Computed values

trigonal Sc3AsS2 in P-3m1, trigonal / HSE06 / density of states N(E) averaged over approximately E_F ± 0.2 eV 0.352 states/eV per atom
CaPtAl2, (11-20)-oriented film, around 9 Å in thickness, indices relative to the ordered structure's axes, outermost Al exchanged for In / PBEsol / density of states N(E) averaged over approximately E_F ± 0.2 eV 0.535 states/eV per atom